[r2SCAN meta-GGA] Si at the (21-31) TB in hcp Ru, lowest-energy interstitial site, one solute atom per 0.93 nm² (remark: this method missed its lab check): E_seg relative to a substitutional site in bulk Ru (negative if bound) = -0.72 eV